Computed values

## amorphous oxide of In and Zn in the atomic ratio 1:1, In atom (bonded to 6 O; to 5 O without the defect; 3.38 Å from the defect) at an O vacancy (charge +2; the missing O was bonded to 4 In; nearest metals In at 1.8 Å, In at 2.3 Å, In at 2.7 Å, In at 2.7 Å and In at 3.4 Å)
HSE06 on r²SCAN geometries results
remark: such values missed their lab check, which had only other elements; a learned potential made the glass; the structure isn't a minimum in HSE06; includes a lasting rearrangement of the glass
¹¹⁵In NQCC (C_Q): -279 MHz

## beta-N4Si3 (#176), Si_N-Al_Si, charge +4, Cs symmetry, local vibrational mode: the highest of 3, mostly of atoms other than the defect's Al, in a phonon gap
r²SCAN results
fraction of the mode's kinetic energy on an N atom 1.98 Å from the defect's Al (larger fraction of 2 such atoms): 0.20
fraction of the mode's kinetic energy on an N atom 1.98 Å from the defect's Al (smaller fraction of 2 such atoms): 0.19
fractional contribution to the mode kinetic energy from a N atom in the neighbourhood of the defect: 0.19
fractional contribution to the mode kinetic energy from a Si atom in the neighbourhood of the defect: 0.08
fraction of the mode's kinetic energy on one N atom 1.82 Å from the defect Al atom: 0.03

## cassiterite (O2Sn), point defect C_Sn
r²SCAN results
remark: this charge state isn't settled
QTAIM charge of the C atom with the defect in the +2 charge state: 2.33 e

## a-HfO2 (6.7 OH/nm²), reaction O-H* + HfCl4 → O-HfCl3* + HCl at a full inhibitor layer of CF3COOH (bound by CF3COOH + OH* → C2O2F3* + H2O; 4.2 per nm²), less one molecule per cell,, cell footprint 1.19 nm²
HSE06-D3(BJ)//r²SCAN+rVV10 results
remark: not checked against measurements; from a constrained structure, not a true saddle; one patch of a glass that a learned potential made; the products lie above the transition state
saddle-point energy relative to the isolated reactants: -0.01 eV
shift of the transition-state energy by the inhibitor, inhibited less uninhibited surface, each at its best site: 1.76 eV

## Sc adatom on the Si-terminated (110) surface of CrB-type ScSi, most stable bulk-truncated termination
RPBE results
remark: not checked against measurements; uses lower magnetic states in which it wasn't relaxed; this ideal face wouldn't be stable in equilibrium
effective formation energy (stoichiometric bulk reference, 300 °C): 0.02 eV

## amorphous In-Ga-Zn-O (In:Ga:Zn = 4:1:1), O atom (bonded to 2 In and 1 Ga; 2.57 Å from the defect) at an O vacancy holding one H (charge +1; as H on metal; the missing O was bonded to 3 In and 1 Zn; nearest metals In at 2.0 Å, In at 2.2 Å, Zn at 2.3 Å, In at 2.4 Å and Zn at 3.2 Å)
HSE06 on r²SCAN geometries results
remark: such values missed their lab check; a learned potential made the glass
¹⁷O quadrupole coupling C_Q (eQV_zz/h): 5.27 MHz

## electron-impact ion-pair formation from gas-phase RuHF2 giving RuHF⁺ and F⁻
ωB97M-V//ωB97X-D3(BJ) results
remark: not checked against measurements
thermodynamic threshold energy at 0 K: 10.36 eV

## 3-layer stack of GaS in AbbA BccB CbbC stacking, stacking sequence read from the bottom up, capital letters denote anions
LDA results
remark: not checked against measurements
lattice constant (fixed at the monolayer value): 3.532 angstrom
change in electrostatic potential from the bottom vacuum to the top vacuum: -23.9 mV
out-of-plane 2D polarization (positive upward): -0.212 pC/m

## diamond cubic Si, interstitial vanadium, net charge +2, spin state S = 3/2, defect symmetry ~Td
HSE06 results
net spin magnetization summed over all Si sites: 0.60 electrons
net spin magnetization summed over all V sites: 2.40 electrons

## clean NiSi(010) slab (Miller indices referred to the Pnma cell with b shortest), surface Si atom (bonded to 4 Ni and Si, and to Cl of the adsorbate; 0.1 Å above the adsorbate-free surface's top heavy atom) beside reacted HCl (split into Cl (on Si) and H (on Si)), surface concentration Γ = 0.89 nm⁻²
r²SCAN ΔSCF on r²SCAN+rVV10 geometries results
remark: its lab check passed, but had no case like this; the thin slab distorts; the surface is metastable, as it has a lower form; other products may be lower
Si 2p3/2 core-level binding energy relative to EF (calibrated against one experimental peak): 99.84 eV
Si 2p3/2 core-level shift with respect to the substrate line: 0.27 eV
ΔBE_initial(Si 2p3/2) vs. substrate peak: 0.18 eV
Si 2p3/2 final-state shift vs. the substrate line: 0.09 eV

## a-Ta2O5 (4.7 OH/nm²), reaction [C5H7O2]* + HfCl4 → Cl* + [C5H7O2]HfCl3* at a full inhibitor layer of acetylacetone (enol) (bound by Hacac + OH* → C5H7O2* + H2O; 3.1 per nm²), 1.27 nm² periodic slab, gas held at 10 Pa
transition-state theory on optB88-vdW//r²SCAN+rVV10 results
remark: not checked against measurements; from a constrained structure, not a true saddle; in the adsorbed product the ligand only bridges to the surface; one patch of a glass that a learned potential made; the product can fall back, so it assumes a further step that takes 1 s; the slab has a lower form; the top may be a constrained point on the way into the layer; with estimated vibrations
log₁₀ of the net reaction rate per surface site (s⁻¹) at 150 °C, side reactions ignored: -7.0
log₁₀ of the net reaction rate per surface site (s⁻¹) at 250 °C, side reactions ignored: -5.7
log₁₀ of the net reaction rate per surface site (s⁻¹) at 350 °C, side reactions ignored: -4.9

## gas-phase dissociation BCl2(OtBu) → BCl2 + OtBu
ωB97M-V//ωB97X-D3(BJ) results
remark: not checked against measurements
BDE(0 K): 5.89 eV

## a-HfO2/a-In2O3 stack, O atom (bonded to 3 In at 2.05 to 2.16 Å; 2.5 Å from the defect's centre; 2.7 Å into the amorphous In2O3 from the interface) at an O vacancy with added NH (charge +2; 1.3 Å into the amorphous In2O3 from the interface) in a stack
HSE06 ΔSCF results
remark: atoms' shifts narrowly missed their lab check; one small model of the interface; includes a wider rearrangement of the stack
ΔBE(O 1s) vs. the interior mean of defect-free amorphous In2O3: 0.04 eV

## GSF configuration at 50% of the 1/6[11-2] slip vector on (111) in a chemically disordered fcc Cu0.917Ga0.083 alloy, solute atoms not allowed to segregate
PBEsol on r²SCAN geometries results
remark: not checked against measurements
generalized stacking fault energy: 158 mJ/m²

## dehydrated a-SiO2 surface carrying free OH groups (1.4 per nm²) alongside strained, exposed Si atoms, Zr atom (bonded to 4 Cl, and to O of the surface) of intact adsorbed ZrCl4, surface concentration Γ = 0.69 nm⁻²
r²SCAN ΔSCF on r²SCAN+rVV10 geometries results
remark: its lab check passed, but had no case like this; one small patch, and a learned potential made the glass; the surface is metastable, as it has a lower form; its calibration, in a metal, may not carry over; at best metastable, as a reacted form is lower; less sure for a transition metal in a compound
Zr 3d5/2 BE (vs. E_vac of the adsorbate-free surface, one-point calibration to experiment): 188.30 eV

## monolayer SnS2 on monolayer GaSe (parallel, AbbA BcA stacking), stacking written from the bottom layer up, anion sites capitalized, lattice mismatch fully accommodated by strain
rev-vdW-DF2 with spin-orbit coupling results
remark: not checked against measurements
valence band edge vs. the vacuum level above the top surface (at 0.24 of the way along Γ→K): -6.100 eV
layer 1 character of the valence-band maximum (bottom layer = 1): 90 %
layer 2 character of the valence-band maximum (bottom layer = 1): 10 %
E_CBM(M) − E_vac (top side): -5.527 eV
layer-projected weight of the conduction band minimum (CBM) on layer 1 from the bottom: 4 %
layer-projected weight of the conduction band minimum (CBM) on layer 2 from the bottom: 96 %